Mo in Im-3m, #229, off-center substitutional O at the Mo site by r²SCAN (remark: not checked against measurements) -> formation energy relative to that of O's most stable site 0.43 eV
splitting of chemisorbed (CH3)3CN into adsorbed CH3C(CH2)(CH3)N and a hydrogen adatom on Si-terminated MoSi2(112) with the tetragonal structure by harmonic transition-state theory on RPBE//rev-vdW-DF2 -> log10 of the forward rate constant in s⁻¹ (200 °C) -5.4, log10 of the forward rate constant in s⁻¹ (300 °C) -2.2, log10 of the forward rate constant in s⁻¹ (400 °C) 0.0
ZnInGaO4 in R3m, La on Zn's site, ordered model, charge +1, no free-carrier scattering, 1e20 defects/cm³, averaged over directions by r²SCAN + T-matrix and Boltzmann transport (remark: this method missed its lab check on dopants that give free carriers; the real, disordered material conducts heat much less well) -> lattice thermal conductivity at 300 K (with only the defect's mass change) 21.3 W/(m K)
bare Ru(0001), (2,4-dimethylpentadienyl)(ethylcyclopentadienyl)ruthenium adsorbed on a full inhibitor layer of butanal (bound by butanal → C4H7O* + ½ H2; 3.8 per nm²), less one molecule per cell,, 1.57 nm² cell, gas at 10 Pa by transition-state theory on r²SCAN+rVV10 (remark: not checked against measurements; with estimated vibrations) -> log10 of the equilibrium fractional coverage by the intact molecule, ignoring reactions (250 °C) -8.6
anatase TiO2:Ga,Ta (3 Ga and 3 Ta at Ti sites, 8-formula-unit cell), one SQS supercell relaxed to zero stress, P1 symmetry by r²SCAN+rVV10 (remark: not checked against measurements) -> effective coordination number of Ti 5.6, largest displacement of Ti from its ideal site 0.16 Å, mean bond length of Ga 1.892 Å, shortest bond of Ga 1.818 Å, effective coordination number of Ga 4.4, largest displacement of Ga from its ideal site 0.38 Å
a-InGaZnO (In:Ga:Zn = 2:3:1), Ga atom (bonded to 4 O; 3.56 Å from the defect) at interstitial H (charge -1; as a hydroxyl; nearest metals Zn at 2.5 Å, Ga at 2.5 Å, Ga at 2.6 Å, Ga at 2.8 Å and Ga at 3.2 Å) by HSE06 on r²SCAN geometries (remark: such values missed their lab check; a learned potential made the glass; metals trap two of the electrons, and in HSE06 such forms are almost never as stable as charge +1) -> quadrupole coupling C_Q of ⁷¹Ga 6.7 MHz
hexagonal BN, Ru-for-B substitution, Δμi = 0 for all elements, relative to the elemental phases by HSE (remark: a hybrid suits this metal reservoir poorly; not checked against measurements) -> formation energy with Fermi level in mid gap 7.40 eV, most stable charge with Fermi level in mid gap 0.00 e, formation energy with Fermi level at valence band top (charge +1) 5.48 eV, formation energy with Fermi level at valence band top (charge 0) 7.40 eV, formation energy with Fermi level at valence band top (charge -1) 10.78 eV, formation energy with Fermi level at valence band top (charge -2) 15.96 eV
gas-phase reaction Ir(hfac)(cod) → Ir(hfac) + cod, cod: 1,5-cyclooctadiene, hfac: hexafluoroacetylacetonato by a collision-limit estimate on r²SCAN-D4//PBE0-D3(BJ) (remark: not checked against measurements) -> log10 of an upper bound on the high-pressure rate constant in s⁻¹ (200 °C) -33.8, log10 of an upper bound on the high-pressure rate constant in s⁻¹ (300 °C) -24.2, log10 of an upper bound on the high-pressure rate constant in s⁻¹ (400 °C) -17.5
NbAu2 in P6/mmm, r2SCAN structure by PBEsol + Boltzmann transport with a constant mean free path (remark: the same calculation in r2SCAN missed its lab check; the lattice has imaginary phonons at 295 K in one or more functionals; so anisotropic that a polycrystal's value can lie far from the mean) -> apparent carrier density from the size of the mean Hall coefficient at 295 K 1.78 ×10²² cm⁻³, Hall mobility at 295 K per nm of mean free path 2.07 cm²/(V s)
gas-phase reaction TeMe(NiPr2) → TeMe + NiPr2 by PBE0-D3(BJ) -> Te-N distance to the leaving ligand in the reactant 2.018 Å, total Wiberg-Mayer bond order to the leaving ligand 0.90, relaxed force constant of the bond that breaks 247 N/m, Bader charge on the leaving ligand in the reactant -0.44 e, electronic dissociation energy to unrelaxed fragments 217 kJ/mol
alpha-quartz SiO2, P-for-Si substitution, q = +1, point group C2 by r²SCAN -> mean distance from P to 4 O neighbours (for the defect's P) 1.531 Å, net spin moment 0 μB
aqueous reaction in which H2O2 combined with HF oxidizes the silicon–silicon bond of Si(SiH3)2(OH)-SiH3 (a molecular model of silicon), 3 additional explicit water molecules, 1 M preassociated etchant, single-step oxidation by PBE0-D3(BJ)/SMD//B3LYP-D4 (remark: this method missed its lab check) -> Gibbs energy of the reactant complex relative to the separated reactants (25 °C) 15.7 kJ/mol, Gibbs energy of the transition state relative to the separated reactants (2 Si-O bonds form, Si-Si breaks, O-O breaks and 3 H transfers, 25 °C) 91.1 kJ/mol, Gibbs energy of the product complex relative to the separated reactants (25 °C) -483.0 kJ/mol
diamond cubic Si, substitutional In next to a C interstitial, global-minimum configuration found for each charge state by r²SCAN -> lowest principal value of the elastic dipole (positive if it expands the crystal) (charge 0) -0.1 eV, middle principal value of the elastic dipole (positive if it expands the crystal) (charge 0) 13.1 eV, highest principal value of the elastic dipole (positive if it expands the crystal) (charge 0) 21.8 eV
β-Ga2O3 in C2/m, Li on Ga's site next to interstitial H, in its lowest form at each charge by r²SCAN (remark: the supercell may bias an open shell's anisotropy; not checked against measurements) -> slope of the formation energy with tensile biaxial strain in the (001) plane (charge 0) -97 meV/%, slope of the formation energy with tensile strain under uniaxial stress along [100] (charge 0) -66 meV/%
Al in Fm-3m, #225, pulled along [111] under a steady isostatic pressure of 4 GPa, otherwise free to deform, stress and strain zeroed after pressurization by r²SCAN (remark: past the first instability in r2SCAN) -> true tensile stress (at 17.5% tensile strain) 15.0 GPa, true tensile stress (at 20% tensile strain) 15.6 GPa, true tensile stress (at 22.5% tensile strain) 16.0 GPa, true tensile stress (at 25% tensile strain) 16.1 GPa, true tensile stress (at 27.5% tensile strain) 16.1 GPa, true tensile stress (at 30% tensile strain) 16.0 GPa
wurtzite GaN alloyed with Dy at 33.3% of the cation sites, no applied stress, one SQS realization with cell contents Ga32Dy16N48 by DFT-LDA (remark: not checked against measurements) -> electromechanical coupling kt² 10.1 %
amorphous In2O3 network, reaction In-O + H2O → In-OH + H-O of one molecule with one In-O bond, one typical reaction site, bond length 2.23 Å, first shell of the attacked In: 6 O, of the leaving O: 4 In at 101°, 103° and 114° to the bond by transition-state theory on r²SCAN+rVV10 (remark: not checked against measurements; a learned potential made the glass; other bonds change too; may be several orders of magnitude too high; the search is unsure in glasses with a metal; rough, as the saddle's unstable mode wasn't resolved; includes a lasting rearrangement of the glass; no tunnelling or back reaction) -> log10 of the rate per bond in s⁻¹ (in equilibrium with the gas at 1 bar, 25 °C) -18.1
[Ru(H2O)6]³⁺ in aqueous solution, octahedral structure, 2S + 1 = 2 by ωB97M-V/SMD//B3LYP-D4 with no outer waters -> lowest Wiberg bond order from Ru to water 0.35, highest Wiberg bond order from Ru to water 0.41
a-Al2O3 (7.2 OH/nm²), reaction HfCp2Cl2 → Hf(C5H5)2Cl* + Cl* (HfCp2Cl2 = dichlorobis(cyclopentadienyl)hafnium), A = 1.11 nm², P = 10 Pa by transition-state theory on rev-vdW-DF2//r²SCAN+rVV10 (remark: this method missed its lab check on sticking probabilities; one patch of a glass that a learned potential made; the product can fall back, so it assumes a further step that takes 1 s; the product isn't quite the equation's; the slab has a lower form) -> log10 of the net rate per site in s⁻¹, ignoring competing reactions (150 °C) -1.0, log10 of the net rate per site in s⁻¹, ignoring competing reactions (250 °C) -3.6, log10 of the net rate per site in s⁻¹, ignoring competing reactions (350 °C) -5.3, log10 of the net rate per site in s⁻¹, ignoring competing reactions (450 °C) -6.6
indium zinc oxide (amorphous, 1 In per 1 Zn), O atom (bonded to 3 In; to 3 In and 1 Zn without the defect; 2.93 Å from the defect) at interstitial H (charge +1; as a hydroxyl; nearest metals Zn at 2.4 Å, In at 2.5 Å, Zn at 2.6 Å, In at 2.6 Å and In at 2.7 Å) by HSE06 on r²SCAN geometries (remark: such values missed their lab check; a learned potential made the glass) -> quadrupole coupling C_Q of ¹⁷O 4.37 MHz
gaseous InH2(SMe), name: dihydrido(methanethiolato)indium by binary-encounter-Bethe (BEB) theory on Hartree-Fock orbitals with an ωB97M-V threshold (remark: not checked against measurements) -> electron-impact ionization rate coefficient (Maxwellian electrons, kT = 2 eV) 5.1e-16 m³/s, electron-impact ionization rate coefficient (Maxwellian electrons, kT = 3 eV) 3.6e-15 m³/s, electron-impact ionization rate coefficient (Maxwellian electrons, kT = 5 eV) 2e-14 m³/s, electron-impact ionization rate coefficient (Maxwellian electrons, kT = 10 eV) 9.2e-14 m³/s
gaseous Ga(NMe2)3, name: tris(dimethylamido)gallium by binary-encounter-Bethe (BEB) theory on Hartree-Fock orbitals with an ωB97M-V threshold (remark: not checked against measurements) -> total electron-impact ionization cross section at 8 eV 0.104 Å², total electron-impact ionization cross section at 10 eV 0.941 Å², total electron-impact ionization cross section at 12 eV 1.94 Å², total electron-impact ionization cross section at 15 eV 3.98 Å², total electron-impact ionization cross section at 20 eV 9.30 Å², total electron-impact ionization cross section at 30 eV 17.5 Å²
fourth transition state in the aqueous cleavage of the Si-N bond of SiF3-N(SiH3)2 (a cluster model of silicon nitride) by F⁻, 3 further explicit waters, etchant at 1 mol/L, associative path; at this point: Si-N breaks by ωB97M-V/SMD//B3LYP-D4 -> Si-N Wiberg bond order (bond to the leaving group) 0.09, intrinsic atomic orbital charge on the central Si 2.02 e, intrinsic atomic orbital charge on the leaving N -1.17 e
intermediate in the aqueous cleavage of the Si-Si bond of Si(OH)3-SiH2BH3⁻ (a cluster model of boron-doped silicon) by F⁻, 3 further explicit waters, etchant at 1 mol/L, associative path; at this point: adduct by B3LYP-D4/C-PCM (remark: continuum solvation is poor at so high a charge) -> Si-Si distance (bond to the leaving group) 2.355 Å, Si-F distance (new bond) 1.807 Å, angle between the new bond and the bond to the leaving group 89 degrees